DFT results

Compound & Symmetry & Method & Result \\
\hline
Co$_5$Si & P2/m, No. 10 & AM05 & mean density of states in a window of roughly ±0.4 eV centred on E$_F$ 1.345 states/eV per atom; spin polarization near the Fermi level -52.27 %; largest on-site spin moment 1.339 Bohr magnetons \\
Ca6AgAuAl4 & I4/mmm & SOGGA & mean density of states in a window of roughly ±0.4 eV centred on E$_F$ 0.539 states/eV per atom \\
AgMg$_5$ & P$\bar{6}$2m, No. 189 & LDA & mean density of states in a window of roughly ±0.4 eV centred on E$_F$ 0.274 states/eV per atom \\
Co$_3$Ni$_5$ & P2/m, No. 10 & GGA-PBEsol & mean density of states in a window of roughly ±0.4 eV centred on E$_F$ 1.171 states/eV per atom; spin polarization near the Fermi level -66.20 %; Hill shear modulus 120.8 GPa; Young's modulus (Voigt–Reuss–Hill average) 309.6 GPa; largest on-site spin moment 1.707 Bohr magnetons; Poisson's ratio ν$_H$ in the Hill approximation 0.281 \\